Simulation summary

hexagonal Pd₆SnSb₂(101̄0) slab (space group P6̄2m), 19.3 Å film | HSE06 | theoretical E_gap: 0.00 eV
monoclinic CuSn₂As₃(0 1 0) slab (space group Cc), 12.4 Å film | HSE06 | ionisation energy: 4.64 eV
rhombohedral MgSnP (space group R3̄m) | PET-MAD-S 1.6 (machine-learned potential) | elastic stiffness coefficient c44: 21.18 GPa | ν_H: 0.284 | polycrystalline longitudinal elastic wave velocity v_l: 4.909 km s⁻¹ | speed of sound (shear waves, polycrystal): 2.698 km s⁻¹ | θ_D^el: 300.8 K
monoclinic Co₅Ni₄Cu₃ (space group Cm) | PBEsol | mean density of states in a window of roughly ±0.4 eV centred on E_F: 1.046 states/eV per atom | spin polarization near E_F: -63.31 % | maximum local spin moment: 1.682 Bohr magnetons
SrSbAsO6 (space group P312) | HSE06 | theoretical widest gap in the density of states around E_F: 5.052 eV | theoretical gap between the highest occupied and lowest unoccupied levels: 5.052 eV
monoclinic AgSn₂As₃ (space group Cc) | PET-MAD-S 1.6 (machine-learned potential) | bulk elastic modulus: 53 GPa
cubic LiTaIrAl (space group F4̄3m), neutral Ta on the Li site, 32-atom cell | LDA | maximum local spin moment: 0.007 Bohr magnetons
tetragonal MgVCo₂ (space group P4/mmm), neutral vanadium vacancy, 32-atom cell | r2SCAN (remark: doubtful) | mean density of states in a window of roughly ±0.4 eV centred on E_F: 0.680 states/eV per atom | spin polarization near E_F: -1.52 % | net μ_spin per cell: 7.58 Bohr magnetons | maximum local spin moment: 0.995 Bohr magnetons